First-principles data

According to DFT-HSE06, Mn on Si's site in diamond cubic Si (Fd-3m) (charge +1, 2 unpaired electrons) (remark: from a small supercell, whose images affect the defect strongly) has an on-site force constant of Mn along the softest direction of 7.3 eV/Å², an on-site force constant of Mn along the intermediate principal axis of 7.5 eV/Å² and a Mn self-force constant along the stiffest principal axis of 7.5 eV/Å².